First-principles data

bare W(110), reaction Hf(NMe2)4 → Hf(NMe2)3* + NMe2* (Hf(NMe2)4 = tetrakis(dimethylamido)hafnium) at a full inhibitor layer of (dimethylamino)trimethylsilane (bound by SiMe3(NMe2) → SiC5H14N* + ½ H2; 2.0 per nm²), 1.48 nm² cell by r2SCAN+rVV10 (remark: an unconfirmed saddle; other bonds change too; the inhibitors move aside, over an unknown barrier) => Hf–N distance of the forming or breaking bond in the activated complex 2.78 angstrom, N–W distance of the forming or breaking bond in the activated complex 2.29 angstrom